Computed values

[PET-OMAD-S (machine-learned potential)] Ti2Ag in I4/mmm, tetragonal, Re on the Ti site (ReTi), site fraction 1/18: substitution energy = 0.5 eV
[r2SCAN] CdZnSeTe in I212121, P substituting for Se (site 2 of 2), 1 in 8: substitution energy = 1.9 eV
[PBEsol] KVCl6 in F-43m, cubic, W on the vanadium site (W_V), site fraction 1/4 (remark: doubtful): substitution energy = 0.2 eV
[HSE06] Ga7NAs6 in I-4m2, tetragonal, In on the Ga site (InGa) (site 2 of 4), site fraction 1/14 (remark: doubtful: it includes the strain energy of another functional's geometry): substitution energy = 0.5 eV
[PBEsol] La2Rh3Zn in R-3m, Cu substituting for Zn, 1 in 4: substitution energy = 0.6 eV
[PET-OMat-S (machine-learned potential)] LiLaPtSn in F-43m, cubic, Ni on the Pt site (NiPt), site fraction 1/8: substitution energy = 1.2 eV
[MACE-MPA-0 (machine-learned potential)] Cd5Zn5S8Te2 in P1, triclinic, In on the Cd site (InCd) (site 5 of 5), site fraction 1/10: substitution energy = 0.4 eV
[PET-OMat-S (machine-learned potential)] YRhZn4 in F-43m, cubic, Sc on the Y site (ScY), site fraction 1/4: substitution energy = 0.1 eV
[r2SCAN] cubic perovskite barium stannate, W on the Sn site (WSn), site fraction 1/8 (remark: doubtful): substitution energy = 0.0 eV
[HSE06] SrMgCu2Ga2 in C2/m, monoclinic, Ca on the Mg site (CaMg), site fraction 1/4 (remark: doubtful: it includes the strain energy of another functional's geometry): substitution energy = 0.5 eV
[MACE-MPA-0 (machine-learned potential)] TiAl3 in C2/m, Nb substituting for Ti, 1 in 9: substitution energy = 0.1 eV
[r2SCAN+D3(BJ)-ATM] ZrO2 in P42/nmc, Ru substituting for Zr, 1 in 16: substitution energy = 9.1 eV
[WC] LaBr2, Se substituting for Br in a sheet, 1 in 24 (remark: doubtful: it includes the strain energy of another functional's geometry): substitution energy = 0.3 eV
[SevenNet-0 (machine-learned potential)] Ba2Zn4AlSn3 in C222, Ni substituting for Zn (site 2 of 3), 1 in 12: substitution energy = 0.0 eV
[r2SCAN+SOC] Nb6WZn in I4/mmm, tetragonal, Cu on the Zn site (CuZn), site fraction 1/4: substitution energy = 0.3 eV
[PBEsol] SrAuSi in P-6m2, hexagonal, Sn on the Si site (SnSi), site fraction 1/8 (remark: doubtful): substitution energy = -0.1 eV